Calculated properties

bare Mo(110), reaction Mo(PhEt)2 → C16H19Mo* + H* (by C-H scission; Mo(PhEt)2 = bis(ethylbenzene)molybdenum) at a full inhibitor layer of butylphosphonic acid (bound by BuPO3H2 → PC4H10O3* + ½ H2; 5.9 per nm²), less one molecule per cell,, 1.54 nm² cell, gas at 10 Pa by transition-state theory on rev-vdW-DF2//r2SCAN+rVV10 (remark: not checked against measurements; a structure isn't fully relaxed; from a constrained structure, not a true saddle; the reference layer relaxed to a lower form; with estimated vibrations) -> log10 of the rate constant of the reaction from the adsorbed state in s⁻¹ (250 °C) -35.2
aminated (001) surface of monoclinic HfO₂ with bridging NH₂ and OH densities of 3.8 and 3.8 nm⁻², respectively, reaction [C6H5N]H* + HfCl4 → [C6H5N]HfCl3* + HCl at a full inhibitor layer of aniline (bound by aniline + NH2* → C6H6N* + NH3; 3.8 per nm²), less one molecule per cell,, 1.06 nm² cell by optB88-vdW//r2SCAN+rVV10 (remark: not checked against measurements; the slab has a lower form) -> reaction energy (from the separated reactants to the separated products) -0.34 eV